DFT results

Within DFT-r2SCAN, tantalum-site rhodium (Rh(Ta)) in B-Ta2O5 (remark: the spin is unsure) is found to have an on-site magnetic moment of Rh in the -1 charge state, integrated over the PAW sphere of 0.59 Bohr magnetons and an on-site magnetic moment of Rh in the -3 charge state, integrated over the PAW sphere of 0.55 Bohr magnetons.
Silicon-site rhodium (Rh(Si)) in α-Si3N4 (6c Wyckoff site, 4 N neighbors, mean distance 1.74 Å) was studied in DFT-r2SCAN (remark: the spin is unsure; this charge state isn't settled), where its on-site magnetic moment of Rh in the 0 charge state, integrated over the PAW sphere equals 0.57 Bohr magnetons and its on-site magnetic moment of Rh in the -4 charge state, integrated over the PAW sphere equals 0.71 Bohr magnetons.